DFT results

Within r2SCAN ΔSCF on r2SCAN+rVV10 geometries, a C atom (bonded to H, 2 C and Ru; one of 10 alike) of intact adsorbed RuCp2 on amorphous HfO2 with 6.7 F per nm² (coverage 0.84 per nm²) (remark: its lab check passed, but had no case like this; one small patch, and a learned potential made the glass; the surface is metastable, as it has a lower form) is found to have a core-level C 1s binding energy (from the vacuum level of the adsorbate-free surface, calibrated to one measured line) of 290.53 eV.

Within rev-vdW-DF2, an adsorbed Fe3 cluster on an α-cristobalite SiO2(101) slab with areal densities of 2.4 nm⁻² for OSi(CH3)3 and 2.4 nm⁻² for OH (not reacted with the substrate) (remark: the same calculation in r2SCAN+rVV10 missed its lab check; may include a change of the surface itself; an atom lies within the surface; rests on an intact structure that is metastable against reacting with the surface) is found to have an energy of the heaped or upright form less the flat-lying form of 0.15 eV.

a single platinum adatom on ruthenium (0001) subjected to 3% in-plane biaxial compression was studied in RPBE (remark: not checked against measurements), where its hopping diffusion barrier in the easiest direction equals 0.186 eV.

Within r2SCAN on HSE06 geometries, chromium replacing aluminum (Cr_Al) in alpha-Al2O3 (charge +1, spin 1, about C1 symmetry, nucleus: O with 1 Cr at 1.85 Å and 3 Al at 1.89 to 2.03 Å, 1.85 Å from the atom with the most spin) (remark: in a test radical the isotropic part was over 25% off the all-electron value) is found to have an isotropic ¹⁷O hyperfine coupling a of 1.33 MHz and an axial ¹⁷O hyperfine coupling b (A∥ = a + 2b) of -3.44 MHz.

Within r2SCAN+rVV10, the band of the antisymmetric Ge-H stretch of GeH2 bonded to two Ge (mixed with the antisymmetric Ge-H stretch of GeH2 bonded to Ge; one mode per cell) at the reacting site after the step Ge2H6(g) → Ge2H5* + H* (at the two atoms of one dimer (bare Si and bare Ge)) on clean Si(001)-2×1 (2.4 nm² cell) (remark: the product may have lower forms) is found to have a mean length of the stretching bonds of 1.529 Å, a Cartesian force constant between the bond's two atoms (along the bond) of 15.9 eV/Å² and a share of the named motion in the band of 57 %.

Within r2SCAN+rVV10, the band of the rock of CH3 bonded to Si (mixed with the antisymmetric Si-C stretch of CH3 bonded to Si; the 2nd highest in wavenumber of 3 such; 2 modes per cell) at the reacting site after the step O-H* + SiMe3(NMe2) → O-SiMe3* + HNMe2 on Si0.5Ge0.5(100), dimers OH-terminated on Si and H-terminated on Ge, alternating sides along the row (cell area 1.2 nm²) (remark: one random arrangement of the alloy; the product may have lower forms) is found to have a harmonic wavenumber of the band's lowest mode of 767 cm-1 and a harmonic wavenumber of the band's highest mode of 773 cm-1.

The nitrogen-silicon pair (N_O–Si_Zr) in monoclinic ZrO2 (charge -1, at a 4-fold site of O, C1 symmetry, local vibrational mode: the highest of 3, mainly a stretch of O-Si) was studied in HSE06 at r2SCAN's lattice (remark: its lab check passed, but had no case like this), where its harmonic wavenumber equals 876 cm-1.

Within HISS, substitutional F on the O site in amorphous In-Ga-O (In:Ga = 1:5) (site-averaged) (remark: a learned potential made the glass; not checked against measurements; some of its traps are shallow in r2SCAN, and may ionise in a larger cell) is found to have a transition level below conduction band (+1/-1) of -0.18 eV.

the reaction MoF2* + H* → MoF* + HF* on Mo/Si-terminated tetragonal MoSi2(110) was studied in optB88-vdW//rev-vdW-DF2 (remark: this method puts whole depositions too far uphill), where its reaction energy (each species adsorbed separately) equals 1.29 eV.

Within r2SCAN ΔSCF on r2SCAN+rVV10 geometries, a C atom (in a molecule with no bond to the surface; bonded to 3 H and C; one of 3 alike) of intact adsorbed (2,4-dimethylpentadienyl)(ethylcyclopentadienyl)ruthenium on β-Si3N4(0001) with 6.0 NH2 and 6.0 NH per nm² (coverage 0.67 per nm²) (remark: its lab check passed, but had no case like this) is found to have a core-level C 1s binding energy (from the vacuum level of the adsorbate-free surface, calibrated to one measured line) of 289.77 eV.

Within HSE06 at r2SCAN's lattice, the carbon-vacancy pair (C_Si–Vac_Si) in 4H-SiC (4H, q = -2, Cs symmetry) (remark: the ground state's spin is unsure; further local modes may be missing) is found to have a bond length C-C (the shortest at the defect) of 1.571 Å.

Within rev-vdW-DF2, CH* on Rh(100) (remark: this method missed its lab check) is found to have a formation energy (against CH4(g) and H2(g)) of 0.31 eV.